Simulation summary

r2SCAN+rVV10 run on hydroxylated (101) face of α-cristobalite SiO₂ with 4.9 OH nm⁻² present as single silanols, band of the O-H stretch of weakly hydrogen-bonded OH bonded to Si (the higher in wavenumber of 2 such; 2 modes per cell) at the reacting site before the step O-SiMe3* + BCl3 → O-BCl2* + SiMe3Cl (earlier: SiMe3(NMe2) binds at O-H and loses NMe2 as HNMe2), 1.6 nm² cell (remark: such values missed their lab check in r2SCAN+rVV10; rough for a hydrogen-bonded group) finished: anharmonic frequency (Morse estimate) = 3557 1/cm